First-principles data

rev-vdW-DF2 predicts that AlCl3* → AlCl2* + Cl* on the Al-terminated RuAl(100) surface with 1.9 PF3/nm² preadsorbed (A = 1.07 nm²) (remark: this method missed its lab check on clean surfaces' barriers) has an activation barrier from the adsorbed reactant of 0.50 eV and an energy of the transition state relative to the gas-phase reactant of -1.97 eV.
r2SCAN+rVV10//rev-vdW-DF2 gives the reaction Al(CH3CH(CH2)CH3)2(Cp)* → Al(CH3CH(CH2)CH3)(Cp)* + CH3CH(CH2)CH3* on Al-terminated D023-ZrAl3(110) (remark: the same calculation in rev-vdW-DF2 missed its lab check) an activation barrier from the adsorbed reactant of 0.04 eV and an energy of the transition state relative to the gas-phase reactant of -1.30 eV.
r2SCAN+rVV10//rev-vdW-DF2 predicts that the reaction SiF3* → SiF2* + F* on Co/Si-terminated CoSi2(110) (remark: the same calculation in rev-vdW-DF2 missed its lab check) has an activation barrier from the adsorbed reactant of 0.54 eV.
RPBE//rev-vdW-DF2 gives the reaction CH3CH(CH3)OH* → CH3C(CH3)OH* + H* on Mo(110) precovered with 10.7 O per nm² (1.12 nm² cell) (remark: the layer has a lower arrangement that the search missed) an activation barrier from the adsorbed reactant of 1.75 eV and an energy of the transition state less that on the clean surface, both relative to the gas of 0.51 eV.